DFT results

Crystal; Space group; Theory; Remark; Bulk modulus [GPa]; expt.
TiLuGe4; Amm2; PET-OMAD-S (machine-learned potential); -; 93; -
AgCu3Mg4Sb4; P-43m; PBEsol; -; 73; -
HfV2C2; Immm; SevenNet-l3i5 (machine-learned potential); -; 217; -
NaLaTe2; R-3m; PBEsol+D3(BJ); -; 35; -
ordered In0.25Al0.75P0.5Sb0.5; R3m; PBEsol+D3(BJ)+SOC; -; 67; -
CdBeSe2; I-42d; PET-OMAD-S (machine-learned potential); -; 62; -
CaB2SiO6; R-3; MACE-MPA-0 (machine-learned potential); -; 142; -
GaIrTaLi; F-43m; PET-OMat-S (machine-learned potential); -; 183; -
NiCoBaAs2; I-4m2; HSE06; doubtful: it relaxed to a cell whose proportions differ from the given one's by over 8%; 61; -
CsFr3At4; Im-3m; HSE06; -; 10; -
InNiCoMn; F-43m; HSE06; -; 109; -
Cu2YMg; Fm-3m; r2SCAN; -; 75; -
Ga2IrSc; Cmcm; PBEsol; -; 132; -
Cu2AgNi; P2/m; EAM (force field); -; 114; -
GaSb; -; AFQMC; -; 71; bulk modulus 57.4 GPa (single crystal, 302 K, from single-crystal elastic constants)
AgZrMg; P6_3/mmc; HSE06; -; 77; -